Calculated properties

phonons alone in PBEsol, at 300 K predicts that Hf6Ta3Sn4C6 [P-3m1] has an electronic mean free path ℓ at T = 300 K of 7.8 nm. phonons alone in PBEsol, at 300 K predicts that hexagonal B20 Sc11 Tl2 [#187] has an electronic mean free path ℓ at T = 300 K of 9.3 nm.